| Formula | Space group | Case | Functional | Remark | Result |
|---|---|---|---|---|---|
| tetradymite-type Sb<sub>2</sub>SeTe<sub>2</sub> | - | 2D form, 3 layers | LDA | - | ionization potential 4.7 eV |
| Ba<sub>2</sub>FeTaO<sub>6</sub> | P4/mmm, tetragonal | - | PBEsol | not the ground state | magnetic moment 0.4 μB/atom |
| GaGe2SbTe5 | P3m1 | neutral Ga-on-Ge antisite (site 1 of 2), 36-atom cell, from the pure elements | rev-vdW-DF2 | - | formation energy -0.2 eV |
| LaCuPt4 | Cmmm | - | PET-OMat-S (machine-learned potential) | - | shear modulus (Hill average) 59.21 GPa; Young's modulus (Hill average) 157.5 GPa; highest zone-centre vibration of the computed cell 235.6 cm⁻¹; energy of mixing from LaCu5 and LaPt5 in the P6/mmm structure -64.34 meV/atom; Poisson's ratio (Hill average) 0.330; longitudinal speed of sound in a polycrystal 3.967 km/s |